Simulation summary

1. full-Heusler ScPd₂Sn(110) slab, slab: large: learned potential, on a structure that it relaxed and DFT didn't adsorption energy of C by a learned potential, on a structure that it relaxed and DFT didn't 2.65 eV, adsorption energy of CH3 by a learned potential, on a structure that it relaxed and DFT didn't 0.55 eV, adsorption energy of C less that of CH3 by a learned potential, on a structure that it relaxed and DFT didn't 2.10 eV
2. cubic ScCu₄Al(111) slab (F-43m): learned potential, on a structure that it relaxed and DFT didn't adsorption energy of C by a learned potential, on a structure that it relaxed and DFT didn't 2.02 eV